formula; symmetry; case; theory; remark; result
glassy Ga2O3; -; "Ga atom (bonded to 4 O; 3.62 Å from the defect) at an O vacancy (charge 0; the missing O was bonded to 3 Ga; nearest metals Ga at 1.4 Å, Ga at 1.7 Å, Ga at 2.3 Å, Ga at 3.0 Å and Ga at 3.6 Å)"; r2SCAN; "not checked against measurements; a learned potential made the glass; with the core hole its sign may differ"; "Ga 1s binding energy shift without final-state effects, relative to the Ga average in the defect-free film 0.03 eV; Ga 1s binding energy shift without final-state effects, relative to the same atom in the absence of the defect -0.19 eV"
amorphous indium-gallium oxide (1:2 In:Ga); -; "Ga atom (bonded to 5 O; 3.81 Å from the defect) at interstitial H (charge -1; as a hydroxyl; nearest metals Ga at 2.4 Å, Ga at 2.6 Å, In at 2.7 Å, Ga at 2.9 Å and In at 2.9 Å)"; HSE06 on r2SCAN geometries; "such values missed their lab check; a learned potential made the glass; metals trap two of the electrons, and in HSE06 such forms are almost never as stable as charge +1; includes a lasting rearrangement of the glass"; nuclear quadrupole coupling constant C_Q of ⁷¹Ga 12.0 MHz
2H-MoS2; P63/mmc; Se on S's site next to interstitial H, 2H polytype, at the measured lattice, charge 0, C1 symmetry, local vibrational mode: the highest of 3, mainly a stretch of S-H; PBEsol; -; harmonic vibrational wavenumber 1756 cm⁻¹
α-cristobalite SiO2(101) slab with single (Q3) silanols at a coverage of 4.9 nm⁻²; -; "C atom (in C10H18HfNO; bonded to H, 2 C and Hf; one of 5 alike) of the adsorbed product of the step O-Hf(C5H5)(NMe2)2* + iPrOH → O-Hf(C5H5)(NMe2)(OiPr)* + HNMe2 (earlier: HfCp(NMe2)3 binds at O-H and loses NMe2 as HNMe2), coverage 0.61 per nm²"; PBEsol ΔSCF on r2SCAN+rVV10 geometries; "not checked against measurements; the product may have lower forms"; ΔEB(C 1s) vs. C bonded to H, 2 C and Hf in HfCp(NMe2)3(g) 0.26 eV
gaseous Hf(NMe2)2(NEtMe); -; name: bis(dimethylamido)(ethylmethylamido)hafnium; G0W0@ωB97X-D3(BJ)//ωB97X-D3(BJ); not checked against measurements; "binding energy of the occupied level numbered 19 from the HOMO, degenerate sets counted once 23.7 eV; binding energy of the occupied level numbered 20 from the HOMO, degenerate sets counted once 26.9 eV; binding energy of the occupied level numbered 21 from the HOMO, degenerate sets counted once 38.9 eV; binding energy of the occupied level numbered 22 from the HOMO, degenerate sets counted once 39.3 eV"
clean Nb(110); -; ordered monolayer of the phosphonic acid C18H39O3P (R-PO(OH)2 → RPO3H* + ½ H2, R = octadecyl), 5.21 molecules per nm², 2 per cell; rev-vdW-DF2; -; "N_gauche in the tails 0 per cell; number of adsorbate–surface bonds averaged over the molecules 3 per molecule; mean bonding distance between oxygen in the molecule and niobium in the surface 2.28 Å"
reaction Si3H8* + Br* → SiH3SiH2SiH2* + HBr* on Si/Ti-terminated C54-TiSi2(131) (axes a < b < c); -; -; optB88-vdW//rev-vdW-DF2; "not checked against measurements; a bond is so stretched that an adsorbate may be little more than its pieces"; energy change of the surface reaction, each species adsorbed on its own 1.05 eV
amorphous Ga-Zn oxide (Ga:Zn = 1:1); -; Zn atom (bonded to 4 O at 1.90 to 2.16 Å), defect-free, quenched sample 3; HSE06 on r2SCAN geometries; "such values missed their lab check; a learned potential made the glass"; C_Q(⁶⁷Zn) -27.6 MHz
additional C atom in a-W64B20N16; -; in one cell, at the most stable site, with nearby atoms B 1.63, W 2.22, W 2.23, W 2.28, W 2.32, W 2.33, W 2.33 Å away, without zero-point energy; RPBE on rescaled r2SCAN geometries; "not checked against measurements; a site's energy may be too low, if the glass itself settled; a most stable site has a host atom moved to another place, and a lower one may have been missed; a learned potential made the glass"; solution energy at the most stable site per atom, relative to diamond -0.29 eV
nickel disilicide; Fm-3m, #225; Ga impurity, rich limits set by the pure elements or spontaneous vacancies, ignoring other compounds; RPBE on r2SCAN geometries; "the same calculation in r2SCAN missed its lab check; this route is in doubt"; "equilibrium activation energy Q for diffusion via Si vacancies in the Ni-rich limit, measured from its lowest-energy site 1.39 eV; Q (V_Si mechanism, equilibrium, Si-rich, from the most stable site) 1.86 eV"
diamond-structure Ge (Fd-3m) in which V replaces 1.56% of the atoms (N_V = 6.8×10²⁰ cm⁻³); -; periodic array of neutral dopants, at the undoped r2SCAN lattice, no spin-orbit coupling, conduction band edge taken at L; HSE06 on r2SCAN geometries; "not checked against measurements; unreliable, as the coarse k-mesh may polarize the carriers falsely"; "M_tot per dopant 2.99 μB; local magnetic moment of V 2.24 μB; moment carried by the atoms neighbouring vanadium -0.12 μB"
the aqueous oxidation of the Si-Si bond of Si(SiH3)(OH)2-SiH3 (a cluster model of silicon) by ClO⁻; -; 3 further explicit waters, etchant at 1 mol/L, one-step oxidation; ωB97M-V/SMD//B3LYP-D4; this method missed its lab check; "Eel(reactant complex) − Eel(separated reactants) -57.5 kJ/mol; electronic energy of the transition state relative to the separated reactants (2 Si-O bonds form, Si-Si breaks and O-Cl breaks) -32.0 kJ/mol; electronic energy ΔE of the product complex referenced to the free reactants -599.1 kJ/mol"
a-InGaZnO4 obtained at a quenching rate of 3 K ps⁻¹; -; "Zn atom (bonded to 5 O; 3.53 Å from the defect) at an O vacancy (charge +2; the missing O was bonded to 2 In and 1 Ga; nearest metals In at 2.0 Å, Ga at 2.1 Å, Ga at 2.5 Å, In at 2.7 Å and Ga at 3.3 Å)"; HSE06 on r2SCAN geometries; "such values missed their lab check; a learned potential made the glass"; C_Q(⁶⁷Zn) 13.6 MHz
interstitial H near the interface of amorphous Al2O3 on ZnO(11-20); -; 5.5 Å into the ZnO from interface 1, bonded to 1 O at charge +1, bonded to 3 Zn at charge -1; HISS; "one site in one model; shallow levels aren't counted"; stable charge from the valence band maximum to the conduction band minimum of ZnO 1 e
hydroxylated (-111) face of monoclinic-phase ZrO2 bearing 4.5 bridging OH groups per square nanometer; -; "surface Zr atom (bonded to 6 O, and to Se of the adsorbate; 1.7 Å below the adsorbate-free surface's top heavy atom) beside reacted H2Se (split into HSe (on Zr) and H (on O)), coverage 0.75 per nm²"; r2SCAN ΔSCF on r2SCAN+rVV10 geometries; "its lab check passed, but had no case like this; other products may be lower; less sure for a transition metal in a compound"; "EB(Zr 3d5/2) − EB(substrate Zr 3d5/2) -0.12 eV; Zr 3d5/2 BE shift from the substrate line (initial-state part only) -0.04 eV; final-state term of ΔEB(Zr 3d5/2) relative to the substrate peak -0.08 eV"
amorphous In-Ga-Zn oxide (In:Ga:Zn = 5:1:3); -; "Ga atom (with a share of the trapped electrons; neighbours O at 1.88, 1.95 and 1.97 Å; nearest metal In at 2.64 Å; 4.63 Å from the defect) at interstitial H (charge -1; as a hydroxyl; nearest metals Zn at 2.6 Å, Zn at 2.6 Å, In at 2.6 Å, In at 2.6 Å and Ga at 2.7 Å)"; HSE06 ΔSCF on r2SCAN geometries; "not checked against measurements; a learned potential made the glass; metals trap two of the electrons, and in HSE06 such forms are almost never as stable as charge +1; includes a lasting rearrangement of the glass; without the cell's charged background, about 0.2 eV higher per unit of positive charge"; Ga 2p core-level binding energy shift relative to the Ga average in the defect-free film 0.02 eV